Simulation summary

| Crystal | Symmetry | System | Theory | Energy of cleavage [J/m2] |
|---|---|---|---|---|
| SbAsO4 | P21/m | freestanding sheet, 2L | SevenNet-0+D3(BJ) (machine-learned potential) | 0.53 |
| rhombohedral ZnIn2S4 | R3m | sheet, 1 layer | PBE+D3 | 0.70 |